Compound	Space group	Theory	Result
triclinic Ce₃CI₅	P-1, #2	r2SCAN+U	magnitude of the Ce spin magnetic moment with spin-orbit coupling 1.00 μ_B
hexagonal Hf₆FeGa₂	P-62m, #189	r2SCAN meta-GGA	Fermi-level DOS projected onto Hf 5d orbitals (per eV per Hf atom) 1.09; Fermi-level DOS projected onto Fe 3d orbitals (per eV per Fe atom) 0.86; Fermi-level DOS projected onto Ga 4s orbitals (per eV per Ga atom) 0.019; Fermi-level DOS projected onto Ga 4p orbitals (per eV per Ga atom) 0.28